First-principles data

PdPtNi2Si4 in P1 (P1 chemical order, 67% hetero-pairs) was studied in LAK (remark: doubtful: it includes the strain energy of another functional's geometry), where its ΔEf equals -0.38 eV/atom. Within PET-OMat-S (machine-learned potential), Sr2AuGa in R3m is found to have a ΔEf of -0.54 eV/atom. Within GFN1-xTB (tight binding), Ti3MoN4 in R-3m (remark: without LO-TO splitting) is found to have a top zone-centre optical mode of 438 1/cm. PdRh3Ni4As2P2 in P1 was studied in SevenNet-l3i5 (machine-learned potential), where its ΔEf equals -0.53 eV/atom. Within r²SCAN, Zn7Cu in Fmmm (-1.5% biaxial strain in the (010) plane) is found to have a maximum distance from Zn to its first-shell neighbors of 2.819 angstrom and a strain component in the direction normal to (010) of 1.835 %. AgAu2Pb in Cmc2_1 (-2.25% equibiaxial strain in (100)) was studied in MACE-MPA-0 (machine-learned potential), where its atomic volume equals 21.9 Å³ per atom. Within r²SCAN, LaTlS2 in R-3m is found to have an atomic volume of 29.4 Å³ per atom. NbCr6Mo in P4/mmm ([100]–[001] shear strain: +1.12%) was studied in r²SCAN, where its average nearest-neighbor distance ⟨dNN⟩ equals 2.522 angstrom, its minimum distance from Mo to its nearest neighbors equals 2.519 angstrom and its maximum distance from Mo to its first-shell neighbors equals 2.539 angstrom.